Calculated properties

GGA-PBEsol predicts that GeC in R3m has a volume of 11.9 Å³ per atom.